Sr₂AgGaO₄ (space group P4/mmm, #123) | DFT-PBEsol (remark: doubtful: it includes the strain energy of another functional's geometry) | E_f -2.07 eV atom⁻¹